According to WC, ordered AlP0.5Sb0.5 (P-4m2) (+0.75% strain applied along the [001] axis) has a computed smallest direct gap of 0.548 eV.
At the GGA-PBEsol level, ordered NbAs0.5P0.5 (P-6m2) shows a density of 7.413 g/cm³, a mean distance to the nearest neighbour of 2.546 Å, a lattice constant a of 3.332 Å, a lattice constant c of 6.797 Å and a mean distance from the Nb site to its 6 nearest neighbours of 2.567 Å.